Simulation summary

Crystal	System	Functional	Remark	Result
W at the Σ9 (114)[1-10] symmetric tilt grain boundary in fcc Rh	sitting substitutionally on Rh positions, solute excess counted as 0.82 solute atoms per nm²	PBEsol + Landauer transport	the same calculation in r2SCAN missed its lab check on pure metals' clean boundaries; may not be converged	ΔRA relative to the clean boundary 0.023 fΩ m²; specific resistance (resistance × area) 0.442 fΩ m²; mean electron reflection probability 51.0 %; ballistic Landauer conductance per unit area 1.154 ×10¹⁵ S/m²
CsCl-type RuAl Σ3 (111)[1-10] symmetric tilt boundary with Zn replacing Ru	segregant areal density 1.62 nm^-2	r2SCAN + Landauer transport	this method missed its lab check on pure metals' clean boundaries; may not be converged	ΔRA relative to the clean boundary 0.45 fΩ m²; specific resistance (resistance × area) 1.95 fΩ m²; mean electron reflection probability 73.0 %; ballistic Landauer conductance per unit area 0.3744 ×10¹⁵ S/m²
Sn at the Σ17 (530)[001] symmetric tilt grain boundary in bcc Mo	substituting for Mo, 1.15 solute atoms per nm²	PBEsol + Landauer transport	the same calculation in r2SCAN missed its lab check on pure metals' clean boundaries; may not be converged	ΔRA relative to the clean boundary 0.056 fΩ m²; specific resistance (resistance × area) 0.867 fΩ m²; mean electron reflection probability 51.7 %; ballistic Landauer conductance per unit area 0.5968 ×10¹⁵ S/m²
NiAl (CsCl-type) Σ7(321)[-111] STGB with Ru substituted for Al	segregant areal density 1.09 nm^-2	PBEsol + Landauer transport	the same calculation in r2SCAN missed its lab check on pure metals' clean boundaries; may not be converged	ΔRA relative to the clean boundary 0.174 fΩ m²; specific resistance (resistance × area) 0.884 fΩ m²; mean electron reflection probability 48.1 %; ballistic Landauer conductance per unit area 0.5442 ×10¹⁵ S/m²
interstitial O at the asymmetric 35.4° grain boundary (1 -4 1)/(-11 -4 5) (Σ27) in fcc Ir	site ranked 112 of 123 from the most stable by a learned potential, 1.06 solute atoms per nm²	PBEsol + Landauer transport	the same calculation in r2SCAN missed its lab check on pure metals' clean boundaries	ΔRA relative to the clean boundary 0.101 fΩ m²; specific resistance (resistance × area) 0.711 fΩ m²; R̄ (incident from (1 -4 1) grain) 59.7 %; R̄ (incident from (-11 -4 5) grain) 59.0 %; ballistic Landauer conductance per unit area 0.8341 ×10¹⁵ S/m²
interstitial O at the Σ5 (310)[001] symmetric tilt grain boundary in θ-CuAl2	segregant areal density 2.2 nm^-2	PBEsol + Landauer transport	the same calculation in r2SCAN missed its lab check on pure metals' clean boundaries; may include another fault beside the boundary; may not be converged	ΔRA relative to the clean boundary 0.287 fΩ m²; specific resistance (resistance × area) 0.735 fΩ m²; mean electron reflection probability 41.3 %; ballistic Landauer conductance per unit area 0.5617 ×10¹⁵ S/m²
Ru substituting for Ti at the (113) twin boundary in C54 TiSi2	2.79 solute atoms per nm², with a the shortest axis and c the longest	LAK + Landauer transport	the same calculation in r2SCAN missed its lab check on pure metals' clean boundaries; the solute changed the boundary's structure; may not be converged	ΔRA relative to the clean boundary 0.74 fΩ m²; specific resistance (resistance × area) 2.40 fΩ m²; mean electron reflection probability 59.2 %; ballistic Landauer conductance per unit area 0.2467 ×10¹⁵ S/m²
Ag-decorated (11-22)[1-100] symmetric tilt grain boundary in hcp Ru	sitting substitutionally on Ru positions, solute excess counted as 1.06 solute atoms per nm²	PBEsol + Landauer transport	the same calculation in r2SCAN missed its lab check on pure metals' clean boundaries; may not be converged	ΔRA relative to the clean boundary 0.061 fΩ m²; specific resistance (resistance × area) 0.455 fΩ m²; mean electron reflection probability 43.2 %; ballistic Landauer conductance per unit area 0.9499 ×10¹⁵ S/m²
oxygen at the symmetric [1-10] tilt boundary Σ3 (112) of fcc aluminum	interstitial dopant, areal concentration 5.12×10¹⁸ m⁻²	r2SCAN + Landauer transport	this method missed its lab check on pure metals' clean boundaries; the solute changed the boundary's structure; may not be converged	ΔRA relative to the clean boundary 0.243 fΩ m²; specific resistance (resistance × area) 0.582 fΩ m²; mean electron reflection probability 45.1 %; ballistic Landauer conductance per unit area 0.7755 ×10¹⁵ S/m²
Ta at the Σ3 [1-10] symmetric tilt grain boundary with (111) boundary plane in bcc W	sitting substitutionally on W positions, solute excess counted as 5.75 solute atoms per nm²	PBEsol + Landauer transport	the same calculation in r2SCAN missed its lab check on pure metals' clean boundaries; the functionals differ widely on the added resistance; may not be converged	ΔRA relative to the clean boundary 0.040 fΩ m²; specific resistance (resistance × area) 1.46 fΩ m²; mean electron reflection probability 57.5 %; ballistic Landauer conductance per unit area 0.3951 ×10¹⁵ S/m²
Ta at the Σ17 (410)[001] symmetric tilt grain boundary in fcc Cu	substituting for Cu, 1.26 solute atoms per nm²	PBEsol + Landauer transport	the same calculation in r2SCAN missed its lab check on pure metals' clean boundaries; may not be converged	ΔRA relative to the clean boundary 0.226 fΩ m²; specific resistance (resistance × area) 0.354 fΩ m²; mean electron reflection probability 28.8 %; ballistic Landauer conductance per unit area 0.8117 ×10¹⁵ S/m²
Ru_Sc substitutional defect at the Σ11 (113)/[1-10] symmetric tilt GB in L1₂ Al3Sc	segregant areal density 1.81 nm^-2	PBEsol + Landauer transport	the same calculation in r2SCAN missed its lab check on pure metals' clean boundaries; may not be converged	ΔRA relative to the clean boundary 0.26 fΩ m²; specific resistance (resistance × area) 1.98 fΩ m²; mean electron reflection probability 53.2 %; ballistic Landauer conductance per unit area 0.2692 ×10¹⁵ S/m²
symmetric [1-10] tilt grain boundary on the (112) plane of C11b MoSi2 containing Ta in place of Si	segregant areal density 1.22 nm^-2	PBEsol + Landauer transport	the same calculation in r2SCAN missed its lab check on pure metals' clean boundaries; the functionals differ widely on the added resistance; may not be converged; sensitive to the cell, as the crystal has few channels	ΔRA relative to the clean boundary -2.2 fΩ m²; specific resistance (resistance × area) 11.5 fΩ m²; mean electron reflection probability 62.4 %; ballistic Landauer conductance per unit area 0.05433 ×10¹⁵ S/m²